Simulation summary

compound & theory & remark & adsorption energy relative to the free atom (negative = bound) [eV] \\
\hline
single Ir atom adsorbed on Mo(100) & RPBE & the same calculation in r2SCAN+rVV10 missed its lab check on metal adatoms; a lower site may have been missed; the program warned about an electronic state & -6.956 \\